Q: What does MACE-MPA-0+D3(BJ) (machine-learned potential) give for GaAl3O6 (R-3) (R-3 order with 50% unlike pairs)?
A: The energy relative to the R3 order is 3.477 meV/atom.